Computed values

With DFT (r2SCAN), we obtain for Zr2Pt2GaBi in I-42d a shortest Zr–Pt distance of 2.65 Å, a shortest Pt–Ga distance of 2.69 Å and a shortest Pt–Bi distance of 2.81 Å. Calculations on orthorhombic Y$_3$Nb$_2$Al$_9$ in No. 71 with DFT (r2SCAN) yield a NN Al–Al separation of 2.58 Å, a shortest Nb–Al distance of 2.73 Å and a shortest Y–Al distance of 3.13 Å. Calculations on trigonal Ni$_2$Ga$_3$ in No. 164 with DFT (r2SCAN) yield a shortest Ni–Ga distance of 2.42 Å. Calculations on HfZrNbAu in P4mm with DFT (r2SCAN) yield a shortest Hf–Nb distance of 2.92 Å, a shortest Zr–Nb distance of 2.93 Å and a shortest Hf–Au distance of 2.95 Å. Calculations on orthorhombic CaCuMg$_{14}$O$_{16}$ in No. 47 with r2SCAN+U yield a shortest Mg–O distance of 2.00 Å, a shortest Cu–O distance of 2.04 Å and a shortest Ca–O distance of 2.14 Å. With DFT (r2SCAN), we obtain for tetragonal Sc$_3$Si$_2$ in No. 127 a NN Si–Si separation of 2.42 Å and a shortest Sc–Si distance of 2.79 Å. Calculations on monoclinic HgNbI$_6$ in No. 12 with r2SCAN+rVV10 yield a shortest Nb–I distance of 2.73 Å and a shortest Hg–I distance of 2.94 Å. With DFT (r2SCAN), we obtain for trigonal Ac$_3$Al$_2$RhO$_9$ in No. 164 a shortest Al–O distance of 1.91 Å, a shortest Rh–O distance of 2.03 Å and a shortest Ac–O distance of 2.75 Å.